Computed values

Ga substituting for Si near the a-SiO₂/a-InGaZnO₄ interface (z = 0.1 Å into a-SiO₂ (z = 0 at interface 1), bonding neighbors: 4 O) was studied in HISS (remark: one site in one model; involves a charge at which the stack's own anions bond to each other; not converged with the cell's size; the same calculation in HSE06 missed its lab check), where its U_eff (q = 0) equals 1.05 eV.

A Ga atom (bonded to 4 O; 3.29 Å from the defect) at interstitial H (charge +1; as a hydroxyl; nearest metals Ga at 2.4 Å, Ga at 2.5 Å, Ga at 2.6 Å, Ga at 2.8 Å and Ga at 3.1 Å) in non-crystalline In-Ga oxide of metal composition In:Ga = 1:5 was studied in LAK on r2SCAN geometries (remark: such values missed their lab check; a learned potential made the glass; includes a lasting rearrangement of the glass), where its C_Q (e²qQ/h) of ⁷¹Ga equals -28.5 MHz.

Within rev-vdW-DF2, an ordered monolayer of the phosphonic acid C12H27O3P (R-PO(OH)2 → RPO3H* + ½ H2, R = dodecyl) on bare CoSi2(111), ending in a Si-Co-Si trilayer (grafting density 4.1 molecules/nm², 2 per simulation cell) (remark: this kind of calculation missed its lab check; such tilts were far too large; a proton has passed between the heads, so the equation gives their average form; includes a rearrangement of the surface) is found to have a tail tilt ⟨θ⟩ from the surface normal of 43.5 °.

The reaction Si-O + HBr → Si-Br + H-O of one molecule with one Si-O bond in SiO₂ (amorphous, ordinary density, from bond switching) (attack on Si bonded to 4 O, cleaving one typical 1.61 Å bond to O that bridges 2 Si at 146°) was studied in PBE0-D3(BJ) on r2SCAN+rVV10 geometries (remark: the glass is a bond-switching model; the attacked bond doesn't fully break), where its computed gamma-point energy gap of the simulation cell at the TS geometry equals 6.40 eV and its computed Γ-point band gap of the product supercell equals 6.82 eV.

Within harmonic transition-state theory on RPBE//rev-vdW-DF2, NH₂* → NH* + H* on Si-terminated HfSi(210) (b < c < a) is found to have a log₁₀ of the forward rate constant kf (s⁻¹) at 200 °C of 2.9, a log₁₀ of the forward rate constant kf (s⁻¹) at 300 °C of 4.7, a log₁₀ of the forward rate constant kf (s⁻¹) at 400 °C of 5.9 and a log10 of the reverse rate coefficient in s⁻¹ per surface site at 300 °C, for unit coverages of the reacting species of 0.5.

perovskite RbTaO3 (stress-free, space group Pm-3m, pseudocubic axes a ≤ b ≤ c, single domain at 0 K and fixed strain) was studied in LDA (remark: the same calculation in r2SCAN+rVV10 missed its lab check; functionals disagree on whether it's polar; the soft mode is very sensitive to the pseudopotentials), where its relative permittivity εr in the b direction from the D–E chord between ±1 MV/cm equals 171, its induced dipole moment per unit volume along b in a 1 MV/cm field equals 15.03 μC cm⁻² and its energy storage density at 1 MV/cm along b equals 4.30 J/cm³.

the reaction Ir(hfac)(CO)2* + O* → Ir(CO)2* + CF3C(O)2CHC(CF3)O* on Ir(211) precovered with 5.5 O per nm² (1.82 nm² cell, hfac: hexafluoroacetylacetonate) was studied in harmonic transition-state theory on RPBE//rev-vdW-DF2 (remark: the layer rearranges into a higher form than its reference, and a lower one may exist; the barrier may be too high, as the path starts above the reactants' lowest state; the search may have missed a lower arrangement of the layer; the barrier may be too low, as DFT didn't follow the whole path; DFT didn't follow the whole path; may be too fast, as any rise to the separated fragments isn't counted), where its common logarithm of the rate constant of the forward reaction in s⁻¹ per site, at 200 °C and unit coverages equals 0.2, its common logarithm of the rate constant of the forward reaction in s⁻¹ per site, at 300 °C and unit coverages equals 2.6 and its common logarithm of the rate constant of the forward reaction in s⁻¹ per site, at 400 °C and unit coverages equals 4.2.

The reaction H2S → SH* + H* (dissociative adsorption) on bare TiN(100) (1.16 nm² cell) was studied in r2SCAN+rVV10 (remark: its electronic state is in doubt), where its transition-state interatomic distance of the H–S bond broken in the reaction equals 1.54 Å and its lower limit of the transition-state imaginary frequency equals 725 cm^-1.

The etch step (*Ge)(*GeCl)(*Si)SiCl → (*Ge)(*Si)SiCl2 + *Ge (Cl moving from its neighbour; once the site has reacted with 1 Cl2) on bare (100) surface of Si₀.₅Ge₀.₅, p(2×2) reconstructed with tilted dimers (periodic slab with a lateral area of 1.22 nm²) was studied in r2SCAN+rVV10 (remark: one random arrangement of the alloy), where its length of the newly formed Si–Cl bond in the product equals 2.14 Å.

ZrCl₄ on chlorine-treated α-Al₂O₃(0001) with 5.1/nm² terminal Cl and 5.1/nm² bridging OH (adsorbed as the whole molecule, 0.73 per square nanometre) was studied in r2SCAN+rVV10, where its substrate deformation energy E_def,sub equals 1.28 eV, its ΔE_def of the adsorbate equals 0.94 eV, its adsorbate-surface interaction energy E_int at the adsorbed geometry equals -2.62 eV, its non-local van der Waals contribution to the adsorption energy equals -0.45 eV, its change in vibrational zero-point energy (ZPE) due to adsorption equals 0.03 eV and its highest normal-mode wavenumber of the adsorbate in the harmonic approximation equals 424 cm^-1.

Solute Na atoms in palladium silicide (Pd₂Si) (#189) (rich limits from the elemental reference phases or the onset of spontaneous vacancy formation, neglecting secondary compound phases) was studied in r2SCAN (remark: not checked against measurements), where its Pd-rich equilibrium activation enthalpy of interstitial diffusion, with its most stable site as the zero of energy equals 3.97 eV and its Si-rich equilibrium activation enthalpy of interstitial diffusion, with its most stable site as the zero of energy equals 3.77 eV.

Within PW6B95-D3(BJ)//ωB97X-D3(BJ), the reactant complex of the gas-phase reaction Mo(cyclo[CH2CHCHCHCHCHCH])(CO)2 + Si(CH3)(OSiH3)3 → Mo(cyclo[CH2CHCHCHCHCHCH])(Si(OSiH3)3)(CH3)(CO)2 (singlet; second reactant: a molecular model of a methyl; surface modeled: a low-k organosilicate) (remark: not checked against measurements) is found to have a H(298 K) − ΣH(free reactants, 298 K) of -121.8 kJ mol⁻¹.

Within r2SCAN+rVV10, a surface O atom (bonded to H and Zr, and to Hf of the adsorbate; 0.9 Å above the adsorbate-free surface's top heavy atom) beside intact adsorbed HfCp2Cl2 on OH-terminated m-ZrO₂(1̄11) (4.5 bridging OH nm⁻²) (adsorbed at a surface density of 0.75 × 10¹⁴ per cm²) (remark: partly dissociated, with a bond stretched by over 18%; at best metastable, as a reacted form is lower; a bond of the surface opens) is found to have a d_O-H of 0.96 Å, a d_O-Zr of 2.15 Å and a distance from surface O to the bonded Hf atom of the adsorbate of 2.14 Å.

Within r2SCAN + T-matrix and Boltzmann transport, Nb on In's site in ZnInGaO4 (R3m) (ordered model, charge +2, no free-carrier scattering, 1e20 defects/cm³) (remark: this method missed its lab check on dopants that give free carriers; the defect's scattering is probably a little low; the change in the bonds probably reaches beyond the atoms calculated; the real, disordered material conducts heat much less well) is found to have a lattice contribution to the thermal conductivity in the c direction at 300 K of 14.9 W/mK.

the aqueous cleavage of the Si-O bond of Si(OSiH3)F2-OSiH3 (a cluster model of SiO2) by F⁻ (2 further explicit waters, etchant at 1 mol/L, associative path) was studied in PBE0-D3(BJ)/SMD//B3LYP-D4 (remark: this method missed its lab check), where its Gibbs free energy of the product complex relative to the separated reactants at 25 °C equals -11.3 kJ mol⁻¹.

An O atom (bonded to 2 Zr at 1.90 to 2.00 Å with an angle of 120°; 2.4 Å from the defect's centre; 0.2 Å into the amorphous SiO2 from the interface) at interstitial H (charge -1; 2.5 Å into the amorphous SiO2 from the interface) in a stack of amorphous ZrO2 on amorphous SiO2 was studied in HSE06 ΔSCF (remark: atoms' shifts narrowly missed their lab check; one small model of the interface), where its O 1s binding energy shift with respect to the same atom without the defect equals -1.82 eV.